First-principles data

Task: estimate the r2SCAN meta-GGA result for La2ScPd4Al3 in No. 115.
Answer: states at the Fermi level 0.65 per eV per atom

Q: What does r2SCAN meta-GGA give for Mg6ZnAl in No. 187?
A: The states at the Fermi level is 0.35 per eV per atom.

Task: estimate the r2SCAN meta-GGA result for YNi3Zn2 in No. 65.
Answer: states at the Fermi level 0.71 per eV per atom

Q: What does r2SCAN meta-GGA give for Na3Cd2PdO6 in No. 12?
A: The states at the Fermi level is 0.55 per eV per atom.

Q: What does r2SCAN meta-GGA give for Mg3Co2Ga7 in No. 15?
A: The states at the Fermi level is 0.39 per eV per atom.

Q: What does r2SCAN meta-GGA give for Sc5Pd2 in No. 72?
A: The states at the Fermi level is 0.97 per eV per atom.

Q: What does r2SCAN meta-GGA give for La5V3O7S6 in No. 59?
A: The states at the Fermi level is 0.31 per eV per atom.

Q: What does r2SCAN meta-GGA give for La2Rh2Al in No. 71?
A: The states at the Fermi level is 0.67 per eV per atom.

Task: estimate the r²SCAN+rVV10 result for Ag2PdCl5 in No. 63.
Answer: states at the Fermi level 0.087 per eV per atom

Task: estimate the r2SCAN meta-GGA result for Sr3Au3Zn8 in No. 71.
Answer: states at the Fermi level 0.42 per eV per atom

Task: estimate the r2SCAN meta-GGA result for La2Pt4CuAs3 in No. 115.
Answer: states at the Fermi level 0.43 per eV per atom

Task: estimate the r2SCAN meta-GGA result for Mg6Cu16Si7 in No. 225.
Answer: states at the Fermi level 0.19 per eV per atom

Q: What does r2SCAN meta-GGA give for Sr3Mg2Ag4 in No. 12?
A: The states at the Fermi level is 0.54 per eV per atom.

Q: What does r2SCAN meta-GGA give for Sc3Rh3Ge2Si in No. 189?
A: The states at the Fermi level is 0.33 per eV per atom.

Q: What does r2SCAN meta-GGA give for CsCl-type TiTc?
A: The states at the Fermi level is 0.79 per eV per atom.

Q: What does r2SCAN meta-GGA give for Hf4SiC2S in No. 187?
A: The states at the Fermi level is 0.38 per eV per atom.

Q: What does r2SCAN meta-GGA give for Mg2Pd3In2 in R-3m?
A: The states at the Fermi level is 0.31 per eV per atom.

Task: estimate the r2SCAN meta-GGA result for La2Ru12As7 in No. 174.
Answer: states at the Fermi level 0.45 per eV per atom

Task: estimate the r2SCAN meta-GGA result for Ca3Ga2Al4 in No. 12.
Answer: states at the Fermi level 0.30 per eV per atom

Q: What does r2SCAN meta-GGA give for Mn2AuGa in P4/mmm?
A: The states at the Fermi level is 0.36 per eV per atom.

Q: What does r2SCAN meta-GGA give for Y2MgRh5Si2 in No. 127?
A: The states at the Fermi level is 0.23 per eV per atom.

Q: What does r²SCAN+rVV10 give for SrRhSn in P4/nmm?
A: The states at the Fermi level is 0.66 per eV per atom.

Task: estimate the r2SCAN meta-GGA result for Cu3Zn2 in No. 166.
Answer: states at the Fermi level 0.27 per eV per atom

Task: estimate the r2SCAN meta-GGA result for La3RuAu2 in No. 65.
Answer: states at the Fermi level 0.66 per eV per atom

Q: What does r2SCAN meta-GGA give for CrFe5 in No. 65?
A: The states at the Fermi level is 0.54 per eV per atom.

Task: estimate the r2SCAN meta-GGA result for CaY2 in Cmcm.
Answer: states at the Fermi level 0.68 per eV per atom

Q: What does r2SCAN meta-GGA give for SrGaSn2 in No. 15?
A: The states at the Fermi level is 0.44 per eV per atom.

Task: estimate the r2SCAN meta-GGA result for ScHf3 in No. 194.
Answer: states at the Fermi level 0.62 per eV per atom

Task: estimate the r2SCAN meta-GGA result for NbVSi2As2 in No. 99.
Answer: states at the Fermi level 0.19 per eV per atom

Q: What does r2SCAN meta-GGA give for LaNbAsO in P4/nmm?
A: The states at the Fermi level is 0.32 per eV per atom.

Task: estimate the r2SCAN meta-GGA result for La8Co3Ir2 in C2/m.
Answer: states at the Fermi level 0.66 per eV per atom

Task: estimate the r²SCAN+U result for FeP2O7 in No. 14.
Answer: states at the Fermi level 0.31 per eV per atom